Calculated properties

Mn2InB2 (Cmmm)
functional: GGA-PBEsol
remark: without LO-TO splitting
highest-frequency Γ mode without LO–TO splitting: 929 cm-1

AuAgIn3Sn (Pmm2), under an applied pressure of 1.5 GPa
functional: HSE
volume: 24 Å3/atom

Ag2TiInO4 (C2/m), lattice fixed to that of Ag2CrInO4
functional: HISS
remark: doubtful
calculated bandgap energy: 1.8 eV

Rh2PtNiAl4 (R-3m)
functional: HSE
volume: 13 Å3/atom